Calculated properties

| Crystal | Symmetry | System | Method | Remark | Result |
|---|---|---|---|---|---|
| CN | Pnnm, #58 | Cl incorporated on the N sublattice, sublattice concentration 1/16 | hybrid DFT (HSE06) | - | calculated largest energy gap near the Fermi level 1.422 eV; calculated energy of the lowest unoccupied state relative to the highest occupied state 1.422 eV |
| Mn2CoGe | F-43m | Bi substituting for Co, 1 in 8 | DFT (r2SCAN) | doubtful: the run may have ended in a false, metastable or unconverged electronic or spin state | a-axis length 6.045 angstrom; mean dopant–neighbour distance over the 8 closest atoms 2.922 angstrom; atomic volume change ΔΩ/Ω0 4.992 % |
| Nb8Sn3AuC4 | Imm2 | - | hybrid DFT (HSE06) | doubtful | energy relative to the composition-weighted average of Nb2AuC and Nb2SnC in their P63/mmc forms -15.10 meV per atom |
| Na5BrI4 | I4/mmm, #139 | - | hybrid DFT (HSE06) | - | calculated largest energy gap near the Fermi level 4.647 eV; calculated energy of the lowest unoccupied state relative to the highest occupied state 4.647 eV |
| AuGa2Se4 | P-42m | Fe substituting for Ga, 1 in 8 | DFT (PBEsol) | - | density of states within about 0.4 eV of the Fermi energy 0.388 states/eV per atom |
| TlGeF2Br | P2_1/m, #11 | ultrathin sheet, 2-layer-thick film | DFT (LDA) | doubtful: differences from other cells or methods may come from unequal k-meshes, smearings or other settings | cleaving energy 0.33 J/m^2 |
| InAl5As6 | P31m, #157 | - | DFT (PBEsol) | - | bulk modulus K 69 GPa |
| ScYCSe | R3m, #160 | - | GW (G₀W₀@r2SCAN) | - | calculated largest energy gap near the Fermi level 0.680 eV; calculated energy of the lowest unoccupied state relative to the highest occupied state 0.680 eV |
| Ga3AlP2As2 | Amm2 | - | HSEsol+SOC | - | calculated largest energy gap near the Fermi level 1.698 eV; calculated energy of the lowest unoccupied state relative to the highest occupied state 1.698 eV |
| ReOF2 | - | Mn incorporated on the Re sublattice in a sheet, sublattice concentration 1/8 | optB88-vdW | doubtful | work function Φ 7.21 eV |
| LaBi3In4O12 | Pm | - | hybrid DFT (HSE06) | - | crystal density 8.531 g/cm^3; mean NN distance 2.182 angstrom; a-axis length 5.615 angstrom; b-axis length 8.164 angstrom; unit-cell edge length c 6.018 angstrom; conventional unit-cell parameter β 90.78 degrees |
| Ta3As(100) surface | I-4, #82 | slab thickness = 12.9 Å | r2SCAN+SOC | - | work function Φ 3.69 eV |
| Sn2Ag4Se5 | C2/m, #12 | Bi incorporated on the Sn sublattice, sublattice concentration 1/6 | DFT (LDA) | doubtful: it includes the strain energy of another functional's geometry | ΔE_sub 0.23 eV |
| CaAu4Ag2 | I4/mmm | - | rev-vdW-DF2 | doubtful: it includes the strain energy of another functional's geometry | formation enthalpy -0.36 eV/atom |
| NaAg3S2 | Fd-3m | Ni substituting for Ag, 1 in 12 | DFT (LDA) | - | total spin magnetic moment of the cell 1 Bohr magnetons; highest spin magnetic moment among all atomic sites 0.682 Bohr magnetons |
| Sr3Co2O4Cl2 | I4/mmm | (101) surface, 11.4 Å film | DFT (PBEsol) | - | calculated bandgap 0.00 eV |